Calculated properties

Compound, Case, Theory, Remark, Isotropic elastic dipole in charge state +1 with the Fermi level at the VBM (positive for lattice expansion) [eV]
MgO, "point defect Na_i, in the energetically most favorable arrangement on its migration route", HSE06, a rival form or path lies close; not checked against measurements, 21.1